Formula; Space group; System; Theory; Result
Nb4Pd3; P6/mmm; -; LDA; density of states within about 0.2 eV of the Fermi energy 0.856 states/eV per atom
LaPb2; Cmmm; -; PBEsol; density of states within about 0.2 eV of the Fermi energy 0.545 states/eV per atom
Zr2MnZn; P4/mmm; P = 7.5 GPa; r²SCAN; "density of states within about 0.2 eV of the Fermi energy 0.700 states/eV per atom; average Fermi velocity 3.596 10⁵ m/s"
V2GaC MAX phase; -; ε_biax = -2.4% in the (10-10) plane; PBEsol; "density of states within about 0.2 eV of the Fermi energy 0.549 states/eV per atom; strain energy per atom 18.12 meV per atom; mean in-plane stress σ_∥ (positive = tensile) -10.71 GPa"